{"compound": "Dy(IO3)3", "space_group": "P21/c", "method": "r2SCAN shifted to the HSE06 gap", "remark": "4f levels left out", "direct absorption edge (α = 1 μm⁻¹) [eV]": 5.11, "theoretical optical absorption onset relative to E_g [eV]": 0.09, "direct absorption edge (α = 10 μm⁻¹) [eV]": 5.25, "direct-transition absorption coefficient α(589 nm) [per μm]": 0.00, "ideal solar conversion efficiency of a 0.5 micron thick PV cell without phonon-assisted absorption [%]": 0.0}
{"compound": "monoclinic RuMgLaSrO6", "space_group": "Pc", "method": "r2SCAN shifted to the HSE06 gap", "direct absorption edge (α = 1 μm⁻¹) [eV]": 2.75, "theoretical optical absorption onset relative to E_g [eV]": 0.01, "direct absorption edge (α = 10 μm⁻¹) [eV]": 2.97, "direct-transition absorption coefficient α(589 nm) [per μm]": 0.00, "ideal solar conversion efficiency of a 0.5 micron thick PV cell without phonon-assisted absorption [%]": 7.7}
{"compound": "rhombohedral NbFr3TeS3", "space_group": "R3m", "method": "r2SCAN+rVV10 shifted to the HSE06 gap", "direct absorption edge (α = 1 μm⁻¹) [eV]": 3.01, "theoretical optical absorption onset relative to E_g [eV]": 0.06, "direct absorption edge (α = 10 μm⁻¹) [eV]": 3.14, "direct-transition absorption coefficient α(589 nm) [per μm]": 0.00, "ideal solar conversion efficiency of a 0.5 micron thick PV cell without phonon-assisted absorption [%]": 4.3}
{"compound": "tetragonal VAcO4", "space_group": "I41/amd", "method": "r2SCAN shifted to the HSE06 gap", "direct absorption edge (α = 1 μm⁻¹) [eV]": 4.94, "theoretical optical absorption onset relative to E_g [eV]": 0.27, "direct absorption edge (α = 10 μm⁻¹) [eV]": 5.32, "direct-transition absorption coefficient α(589 nm) [per μm]": 0.00, "ideal solar conversion efficiency of a 0.5 micron thick PV cell without phonon-assisted absorption [%]": 0.0}
{"compound": "NaLi2BeF6", "space_group": "C2/c", "method": "r2SCAN shifted to the HSE06 gap", "direct absorption edge (α = 1 μm⁻¹) [eV]": 4.02, "theoretical optical absorption onset relative to E_g [eV]": 0.02, "direct absorption edge (α = 10 μm⁻¹) [eV]": 4.05, "direct-transition absorption coefficient α(589 nm) [per μm]": 0.00, "ideal solar conversion efficiency of a 0.5 micron thick PV cell without phonon-assisted absorption [%]": 0.0}
{"compound": "monoclinic Ti2KCl7", "space_group": "P21/m", "method": "r2SCAN+U+rVV10 shifted to the HSE06 gap", "direct absorption edge (α = 1 μm⁻¹) [eV]": 2.76, "theoretical optical absorption onset relative to E_g [eV]": 0.01, "direct absorption edge (α = 10 μm⁻¹) [eV]": 4.57, "direct-transition absorption coefficient α(589 nm) [per μm]": 0.00, "ideal solar conversion efficiency of a 0.5 micron thick PV cell without phonon-assisted absorption [%]": 4.2}
{"compound": "monoclinic NaH3Se2O6", "space_group": "P21/c", "method": "r2SCAN shifted to the HSE06 gap", "direct absorption edge (α = 1 μm⁻¹) [eV]": 5.96, "theoretical optical absorption onset relative to E_g [eV]": 0.16, "direct absorption edge (α = 10 μm⁻¹) [eV]": 6.10, "direct-transition absorption coefficient α(589 nm) [per μm]": 0.00, "ideal solar conversion efficiency of a 0.5 micron thick PV cell without phonon-assisted absorption [%]": 0.0}
{"compound": "orthorhombic AlBi3O6", "space_group": "Cmc21", "method": "r2SCAN shifted to the HSE06 gap+SOC", "direct absorption edge (α = 1 μm⁻¹) [eV]": 3.29, "theoretical optical absorption onset relative to E_g [eV]": 0.12, "direct absorption edge (α = 10 μm⁻¹) [eV]": 3.49, "direct-transition absorption coefficient α(589 nm) [per μm]": 0.00, "ideal solar conversion efficiency of a 0.5 micron thick PV cell without phonon-assisted absorption [%]": 2.2}
{"compound": "Cs4Fe2O5", "space_group": "C2/c", "method": "r2SCAN+U shifted to the HSE06 gap", "direct absorption edge (α = 1 μm⁻¹) [eV]": 4.04, "theoretical optical absorption onset relative to E_g [eV]": 0.15, "direct absorption edge (α = 10 μm⁻¹) [eV]": 4.24, "direct-transition absorption coefficient α(589 nm) [per μm]": 0.00, "ideal solar conversion efficiency of a 0.5 micron thick PV cell without phonon-assisted absorption [%]": 0.0}
{"compound": "orthorhombic CuHo2B8O16", "space_group": "Pbam", "method": "r2SCAN shifted to the HSE06 gap", "remark": "4f levels left out", "direct absorption edge (α = 1 μm⁻¹) [eV]": 5.85, "theoretical optical absorption onset relative to E_g [eV]": 1.27, "direct absorption edge (α = 10 μm⁻¹) [eV]": 6.42, "direct-transition absorption coefficient α(589 nm) [per μm]": 0.00, "ideal solar conversion efficiency of a 0.5 micron thick PV cell without phonon-assisted absorption [%]": 0.0}
{"compound": "Tl2CrO4", "space_group": "C2/m", "method": "r2SCAN shifted to the HSE06 gap", "direct absorption edge (α = 1 μm⁻¹) [eV]": 3.35, "theoretical optical absorption onset relative to E_g [eV]": 0.20, "direct absorption edge (α = 10 μm⁻¹) [eV]": 3.52, "direct-transition absorption coefficient α(589 nm) [per μm]": 0.00, "ideal solar conversion efficiency of a 0.5 micron thick PV cell without phonon-assisted absorption [%]": 2.1}
{"compound": "monoclinic CeNa2O3", "space_group": "C2/m", "method": "r2SCAN shifted to the HSE06 gap", "direct absorption edge (α = 1 μm⁻¹) [eV]": 4.60, "theoretical optical absorption onset relative to E_g [eV]": 0.26, "direct absorption edge (α = 10 μm⁻¹) [eV]": 4.76, "direct-transition absorption coefficient α(589 nm) [per μm]": 0.00, "ideal solar conversion efficiency of a 0.5 micron thick PV cell without phonon-assisted absorption [%]": 0.0}